Computed values

SrK6F8 (R-3, #148)
functional: HSEsol
calculated smallest direct gap: 7.428 eV

PbSe (I-43m, #217)
functional: DFT-LDA
calculated smallest direct gap: 1.793 eV
measured: PbSe (rocksalt, Fm-3m): smallest direct gap = 0.29 eV (300 K)

Pb2HfSnO6 (P4/mmm)
functional: HSE06 hybrid DFT
calculated smallest direct gap: 3.653 eV

Mg4ZnCdO6 (C2)
functional: HSE12
calculated smallest direct gap: 4.484 eV

PbHfS3 (R3c, #161), -0.8% (0001) biaxial strain
functional: B1WC
calculated smallest direct gap: 2.171 eV

AlGa3Te3Se (Cm, #8), +1% (001) biaxial strain
functional: r2SCAN+D3(BJ)
calculated smallest direct gap: 0.992 eV

InGa5Te3Se3 (Cm, #8), 0.5 GPa
functional: HSEsol
calculated smallest direct gap: 1.521 eV

Rb2NbO3F (I4mm)
functional: DSH
calculated smallest direct gap: 5.526 eV

Ca5BiPO2 (Cm, #8)
functional: DFT (PBEsol)
calculated smallest direct gap: 1.435 eV

Ca3SO6 (R-3, #148)
functional: WC
calculated smallest direct gap: 3.824 eV

wurtzite-derived Mg2PN3
functional: r2SCAN meta-GGA
calculated smallest direct gap: 5.062 eV

Sr2NiPdS4 (C2/m, #12)
functional: DFT (PBEsol)
remark: doubtful: the gap is so narrow that the bands may be crossed or inverted
calculated smallest direct gap: 0.131 eV

Y3Ta2N5O2 (I4/mmm)
functional: LC-ωPBE
calculated smallest direct gap: 6.699 eV

AlPSSe3 (P1, #1)
functional: HISS+SOC
calculated smallest direct gap: 3.238 eV

PbAg2GeS3Se (P21)
functional: HSE06 hybrid DFT
calculated smallest direct gap: 1.961 eV

C2H6Se6 (P21/c, #14), uniaxially strained by -1.5% along [010], zero transverse strain
functional: r2SCAN+D3(BJ)
calculated smallest direct gap: 0.609 eV